{"formula": "La4O4Se3", "sg": "P-1", "xc": "r2SCAN+rVV10", "formation energy [eV/atom]": -3.2}
{"formula": "Cu2MgO4", "sg": "R-3m", "xc": "r2SCAN+rVV10", "formation energy [eV/atom]": -1.2}
{"formula": "Rb5Te2Br", "sg": "R3m", "xc": "r2SCAN meta-GGA", "formation energy [eV/atom]": -1.4}
{"formula": "Zn2Be4V3N9", "sg": "P1", "xc": "r2SCAN+rVV10", "formation energy [eV/atom]": -0.9}
{"formula": "As", "sg": "P2/m", "xc": "r2SCAN meta-GGA", "formation energy [eV/atom]": 0.0, "measured": "As (yellow): formation enthalpy 15 kJ/mol (298 K)"}
{"formula": "SnThBr6", "sg": "P-1", "xc": "r2SCAN+rVV10", "formation energy [eV/atom]": -1.5}
{"formula": "EuIF", "sg": "Pnma", "xc": "r2SCAN+rVV10", "formation energy [eV/atom]": -3.0}
{"formula": "MgMnSi2O6", "sg": "C2/c", "xc": "r2SCAN+U", "formation energy [eV/atom]": -2.9}
{"formula": "ordered Cs1.5Rb1.5AuN6", "sg": "P2/m", "xc": "r2SCAN+rVV10", "formation energy [eV/atom]": -0.2}
{"formula": "MnFeBe4", "sg": "P-3m1", "xc": "r2SCAN meta-GGA", "formation energy [eV/atom]": -0.2}
{"formula": "ScHfOs2Ir6", "sg": "Amm2", "xc": "r2SCAN meta-GGA", "formation energy [eV/atom]": -0.5}
{"formula": "Li6CCl2", "sg": "Immm", "xc": "r2SCAN meta-GGA", "formation energy [eV/atom]": -0.8}